Computed values

When Ba2O6SnTa (P4/mmm) (at 4 GPa) is calculated with DFT (LDA), the density of states within about 0.2 eV of the Fermi level is 0.172 states/eV per atom.
When In2Ga3P3As2 (R3m) (+1.5% biaxial strain in the (11-20) plane) is calculated with DFT (r2SCAN), the volume is 23.9 Å³ per atom.
We ran DFT (r2SCAN) on AlCu2Ta (P4/mmm) and found that its resistivity times mean free path, ρλ (in the basal plane) is 12.01 10⁻¹⁶ Ω m² and its resistivity times mean free path, ρλ (along c) is 9.107 10⁻¹⁶ Ω m².
When InKS (P2_1/m) is calculated with DFT (LDA) (remark: doubtful: it relaxed to a cell whose proportions differ from the given one's by over 8%), the bulk modulus is 23 GPa.
When Al2LaMgZn2 (P-3m1) is calculated with DFT (PBEsol), the resistivity times mean free path, ρλ (in the basal plane) is 17.99 10⁻¹⁶ Ω m², the resistivity times mean free path, ρλ (along c) is 11.97 10⁻¹⁶ Ω m², the Poisson's ratio (Hill average) is 0.261, the longitudinal speed of sound in a polycrystal is 4.987 km/s, the transverse speed of sound in a polycrystal is 2.835 km/s and the elastic Debye temperature is 346.1 K.
We ran HISS on CoFe3Pt2 (P4/mmm) (remark: doubtful: it relaxed to a cell whose proportions differ from the given one's by over 8%) and found that its magnetic moment is 2.17 μB per atom.
When Fe2GaB2 (Cmmm) is calculated with MACE-MPA-0 (machine-learned potential), the formation energy is -0.26 eV per atom.
When CTaV (P2_1/m) is calculated with DFT (PBEsol), the volume is 12.2 Å³ per atom.
When Rh2SiZn (P4/mmm) is calculated with DFT (PBEsol), the formation energy is -0.72 eV per atom.
We ran rVV10 on S5SeSn2Zr (P3m1) (-0.8% biaxial strain in the (0001) plane) and found that its volume is 23.8 Å³ per atom.
We ran MACE-MPA-0 (machine-learned potential) on BiO6Sr2Ta (C2/m) and found that its volume is 15.3 Å³ per atom.
We ran DFT (r2SCAN) on P2SeVY4 (P2/m) and found that its density is 4.710 g/cm³, its mean distance to the nearest neighbour is 2.827 Å, its lattice constant a is 7.094 Å, its lattice constant b is 4.001 Å, its lattice constant c is 7.140 Å and its β of the conventional cell is 107.7 °.